Simulation summary

Formula, Symmetry, System, Theory, Remark, Result
substitutional F on the O site in amorphous In-Zn-O (In:Zn = 2:1), -, -, HSE06 (relaxed in HSE06), a learned potential made the glass; not checked against measurements, "standard deviation over sites of the reaction energy for filling the O vacancy from ½F2 (charge +2 when empty, +1 when filled, Fermi level at the CBM) 0.58 eV"
monoclinic ZrO2, P21/c, "Ga migration by the interstitial mechanism, path: the lowest for long-range travel within one plane, charge +3", PBEsol, not checked against measurements, migration energy 2.29 eV
the gas-phase dissociative electron attachment e⁻ + SbHMe → SbH + CH3⁻, -, -, r2SCAN-D4//ωB97X-D3(BJ), not checked against measurements, thermochemical threshold at 0 K 2.18 eV
gaseous Zn(OiPr)⁻, -, "singlet, anion of: isopropoxozinc", ωB97X-D3(BJ), -, Zn–O interatomic distance 2.010 Å
surface reaction CO2_ads → CO_ads + O_ads on Rh(211) with 15.0 × 10¹⁴ cm⁻² of preadsorbed O, -, supercell area of 1.07 nm², harmonic transition-state theory on optB88-vdW//rev-vdW-DF2, "the same calculation in rev-vdW-DF2 missed its lab check on clean surfaces' barriers; the barrier may be too high, as the path starts above the reactants' lowest state; the layer rearranges into a higher form than its reference, and a lower one may exist; the search may have missed a lower arrangement of the layer", "log10 of the reactive sticking coefficient at 300 °C, neglecting site blocking by the layer -24.0"
Mo(NH2)(CO)3* on the Mo/N-terminated β-Mo2N(001) surface, -, -, r2SCAN+rVV10//rev-vdW-DF2, the same calculation in rev-vdW-DF2 missed its lab check, "formation energy E_f with respect to solid molybdenum and gaseous CH4, H2O, NH3 and H2 3.13 eV"
gas-phase reaction HfEt(OMe)3 → Hf(OMe)3 + Et, -, -, ωB97M-V//PBE0-D3(BJ), not checked against measurements, "bond dissociation enthalpy at 298 K 300.8 kJ mol⁻¹; ΔrG (298 K, 1 bar) 238 kJ mol⁻¹; ΔrG (500 K, 1 bar) 193 kJ mol⁻¹; ΔrG (700 K, 1 bar) 148 kJ mol⁻¹"
AlN, P63mc, "ordered alloy with Sc on 1 of 6 Al sites, wurtzite structure, neutral Al5ScN6 cell of symmetry P31m, in shear on (10-10) along [-12-10], other stresses relaxed", PBEsol, -, shear stress based on instantaneous area at a shear strain γ of 21% 12.3 GPa; shear stress based on instantaneous area at a shear strain γ of 22.8% 12.1 GPa; shear stress based on instantaneous area at a shear strain γ of 24.5% 11.7 GPa
anatase (titania), -, point defect Si_O, r2SCAN, -, "dNN(Si–O) at q = +6 1.69 Å; off-center distance of the Si dopant, charge state +6 1.86 Å; dNN(Si–O) at q = +4 1.68 Å; off-center distance of the Si dopant, charge state +4 1.86 Å"
gas-phase reaction PdMe2(PMe3)2 → PdMe(PMe3)2 + Me, -, -, a collision-limit estimate on CCSD(T)//PBE0-D3(BJ), not checked against measurements, log10 of the upper-bound first-order rate constant (s⁻¹) in the high-pressure limit at 200 °C -6.8; log10 of the upper-bound first-order rate constant (s⁻¹) in the high-pressure limit at 300 °C -2.2; log10 of the upper-bound first-order rate constant (s⁻¹) in the high-pressure limit at 400 °C 1.0
α-cristobalite SiO2(101) with 4.9 Si-H per nm², -, "etch step (*O)3SiH + HF(g) + HF(g) → (*O)3SiF + HF(g) + H2(g) (HF replacing H, with a second HF as the proton's relay), 1.63 nm² cell", rev-vdW-DF2//r2SCAN+rVV10, not checked against measurements, total adsorption energy of the two co-adsorbed reactants (negative for exothermic adsorption) -0.70 eV; reaction energy ΔEr (free reactants → free products) -1.37 eV; ΔE (separated reactants → adsorbed products) -1.67 eV; ΔE_des for removal of both gas-phase products 0.30 eV
the aqueous reaction NH3 + Si(OH)3(OB(OH)2) → B(OH)2(NH2) + Si(OH)4, -, "undissociated molecules at 1 mol/L in pure water, no explicit solvent", ωB97M-V/SMD//B3LYP-D4, checked against only a few measurements, ΔG at 25 °C 17.4 kJ mol⁻¹; ΔE_elec of reaction 24.4 kJ mol⁻¹